lone Cl ad-atom directly on GaN(10-10), with no layer in between by transition-state theory on PBEsol with r²SCAN+rVV10's prefactor (remark: the same calculation in r2SCAN+rVV10 missed its lab check on barriers) -> k_hop,2 per path, second-easiest direction (T = 25 °C) 2.9e-11 s⁻¹, k_hop,2 per path, second-easiest direction (T = 100 °C) 1.4e-06 s⁻¹, k_hop,2 per path, second-easiest direction (T = 250 °C) 0.30 s⁻¹, k_hop,2 per path, second-easiest direction (T = 400 °C) 270 s⁻¹
amorphous In-Zn oxide (In:Zn = 5:1), O atom (bonded to 3 In and 1 Zn at 2.04 to 2.28 Å), defect-free, quenched sample 6 by LAK on r²SCAN geometries (remark: such values missed their lab check; a learned potential made the glass) -> NQCC C_Q for ¹⁷O -2.89 MHz
monoclinic HfO2 (P21/c), interstitial Ni atom, total magnetic moment 1 μB for q = +3 and 0 μB for q = +2 by DFT-HSE06 (remark: such energies were too low in their lab check) -> classical (Franck-Condon) emission energy for radiative electron capture at charge +3 4.24 eV
near-interfacial O vacancy in the am-Al2O3/SnO(001) heterostructure, in SnO, 7.6 Å from interface 2, bonded to 4 Sn atoms by HISS (remark: one site in one model; one charge is only metastable; the same calculation in HSE06 missed its lab check) -> thermodynamic charge transition level ε(+1/0) referenced to the SnO valence band maximum -0.05 eV
tetragonal rutile SnO2, substitutional Mg on the Sn site, charge state -1, 1 unpaired electron, free-carrier scattering neglected, defect concentration 1 × 10²⁰ cm⁻³ by PBEsol (partly with r²SCAN force constants) + T-matrix and Boltzmann transport (remark: the same calculation in r2SCAN missed its lab check on dopants that give free carriers; the defect's scattering is probably a little low; leaves out scattering by the defect's spin or reorientation; the change in the bonds probably reaches beyond the atoms calculated; sensitive to a small gap between the defect's levels) -> lattice thermal conductivity perpendicular to the c axis at 300 K 23.9 W/mK, κph(300 K) along c 32.6 W/mK
gas-phase ligand-exchange reaction Mo(CH3)3Cl2 + Al(CH3)3 → Mo(CH3)4Cl + Al(CH3)2Cl by ωB97X-D3(BJ) -> length of the new molybdenum–carbon bond in the first reaction product 2.11 Å, MBO(Mo–C) for the new bond in the first product 1.08, Hirshfeld charge of Mo in the first product 0.67 e, Al–Cl internuclear separation for the new bond in the second-listed product 2.11 Å, Mayer bond order (MBO) of the newly formed Al–Cl bond in the second product 1.14, Al Hirshfeld charge (product 2) 0.58 e
O-site N near the a-Al2O3/a-In3GaZn2O8 interface, 2.4 Å deep in the a-In3GaZn2O8 layer measured from interface 1, bonded to 2 Ga and 1 Zn by DFT-HSE06 (remark: one site in one model) -> spin-only total magnetic moment of the supercell, charge state -1 0.00 Bohr magnetons, length of the shortest bond formed by the N atom, with Ga, charge state -1 1.842 Å, q_IAO(N), charge state -1 -1.07 e
amorphous Ga-Zn oxide (Ga:Zn = 5:1), Ga atom (bonded to 5 O; to 4 O without the defect; 2.49 Å from the defect) at interstitial H (charge -1; as a hydroxyl; nearest metals Ga at 2.4 Å, Ga at 2.5 Å, Zn at 2.8 Å, Ga at 2.9 Å and Ga at 3.0 Å) by DFT-r2SCAN (remark: not checked against measurements; a learned potential made the glass; metals trap two of the electrons; includes a lasting rearrangement of the glass; without the cell's charged background, about 0.2 eV higher per unit of positive charge; with the core hole its sign may differ) -> Ga 1s XPS binding energy shift (initial-state approximation) referenced to the mean of all Ga sites in the defect-free film -0.08 eV, Ga 1s BE shift (initial state only, same atom, defective minus pristine) -0.14 eV